Simulation summary

According to r²SCAN, Zr3P2 (space group Pnma) has a stiffness coefficient c44 of 92.6 GPa, a stiffness coefficient c55 of 85.8 GPa and a stiffness coefficient c66 of 91.4 GPa.

According to r²SCAN, LaBiSnO₆ (space group P-31c, trigonal) has a stiffness coefficient c11 of 230 GPa, a stiffness coefficient c12 of 121 GPa, a stiffness coefficient c13 of 89.4 GPa, a stiffness coefficient c33 of 143 GPa, a stiffness coefficient c44 of 56.9 GPa and a stiffness coefficient c15 of 18.0 GPa.

According to r²SCAN, SrAg₂Al₁₀ (space group Fmmm, orthorhombic) has a stiffness coefficient c44 of 39.8 GPa, a stiffness coefficient c55 of 26.8 GPa and a stiffness coefficient c66 of 43.6 GPa.

At the r2SCAN+rVV10 level, Hf₃CBi₂ (space group Immm, orthorhombic) shows a stiffness coefficient c44 of 23.1 GPa, a stiffness coefficient c55 of 17.7 GPa and a stiffness coefficient c66 of 43.1 GPa.